DFT results

hybrid DFT (HSE06) run on monoclinic gallia, Fe-for-Ga substitution paired with a Zn-for-Ga substitution, charge -1, spin 5/2, on the Ga site with 4 O at a mean 1.84 Å and the Ga site with 6 O at a mean 2.00 Å, about C1 symmetry, nucleus: Zn with 4 O at 1.92 to 1.96 Å, part of the defect, 3.27 Å from the atom with the most spin (remark: the isotropic part lacks core polarization) finished: ⁶⁷Zn A-tensor principal value closest to zero = 0.58 MHz, intermediate-magnitude principal value of the ⁶⁷Zn hyperfine tensor = 0.73 MHz, largest-magnitude principal value of the ⁶⁷Zn hyperfine tensor = 1.41 MHz
hybrid DFT (HSE06) run on bixbyite indium sesquioxide [Ia-3], Ga-for-In substitution paired with a Zn-for-In substitution, charge 0, spin 1/2, on the In site with 6 O at a mean 2.18 Å and the In site with 6 O at a mean 2.19 Å, about C1 symmetry, nucleus: Zn with 5 O at 2.00 to 2.30 Å, part of the defect, 2.66 Å from the atom with the most spin (remark: a lower, rearranged state exists; the isotropic part lacks core polarization) finished: ⁶⁷Zn A-tensor principal value closest to zero = -14.5 MHz, intermediate-magnitude principal value of the ⁶⁷Zn hyperfine tensor = -17.6 MHz, largest-magnitude principal value of the ⁶⁷Zn hyperfine tensor = -18.1 MHz
hybrid DFT (HSE06) run on monoclinic InGaZnO4 (indium gallium zinc oxide) [P2/m], N-for-O substitution paired with a W-for-In substitution, Ga and Zn ordered in rows, charge +1, spin 1/2, on the In site with 6 O at a mean 2.19 Å and the O site with 1 Ga and 3 In at a mean 2.15 Å, about Cs symmetry, nucleus: Zn with 4 O at 1.96 to 2.02 Å, 3.64 Å from the atom with the most spin, mean of 2 alike (remark: sensitive to the k-mesh; the isotropic part lacks core polarization) finished: ⁶⁷Zn A-tensor principal value closest to zero = 3.35 MHz, intermediate-magnitude principal value of the ⁶⁷Zn hyperfine tensor = 3.38 MHz, largest-magnitude principal value of the ⁶⁷Zn hyperfine tensor = 4.13 MHz
hybrid DFT (HSE06) run on diamond cubic elemental silicon [Fd-3m], Se at a substitutional site paired with Zn at a substitutional site, charge +1, spin 1/2, about Cs symmetry, nucleus: Zn with 3 Si at 2.33 to 2.40 Å and 1 Se at 2.62 Å, part of the defect, 2.4 Å from the atom with the most spin (remark: probably depends on the cell's size; the isotropic part lacks core polarization) finished: ⁶⁷Zn A-tensor principal value closest to zero = -2.00 MHz, intermediate-magnitude principal value of the ⁶⁷Zn hyperfine tensor = -31.5 MHz, largest-magnitude principal value of the ⁶⁷Zn hyperfine tensor = -34.4 MHz
hybrid DFT (HSE06) run on wurtzite zinc monoxide, Os-for-Zn substitution, charge +3, spin 1/2, about Cs symmetry, nucleus: Zn with 4 O at 1.95 to 2.08 Å, 3.43 Å from the atom with the most spin (remark: the isotropic part lacks core polarization) finished: ⁶⁷Zn A-tensor principal value closest to zero = 5.62 MHz, intermediate-magnitude principal value of the ⁶⁷Zn hyperfine tensor = 5.73 MHz, largest-magnitude principal value of the ⁶⁷Zn hyperfine tensor = 8.08 MHz
hybrid DFT (HSE06) run on zinc-blende gallium monophosphide [F-43m], O-for-P substitution paired with a Zn-for-Ga substitution, charge -1, spin 1/2, about Cs symmetry, nucleus: Zn with 1 O at 2.12 Å and 3 P at 2.38 to 2.40 Å, part of the defect, 3.61 Å from the atom with the most spin (remark: this charge is never the stable one; rough, as it's sensitive to the k-mesh; the isotropic part lacks core polarization) finished: ⁶⁷Zn A-tensor principal value closest to zero = 1.17 MHz, intermediate-magnitude principal value of the ⁶⁷Zn hyperfine tensor = 1.41 MHz, largest-magnitude principal value of the ⁶⁷Zn hyperfine tensor = 3.67 MHz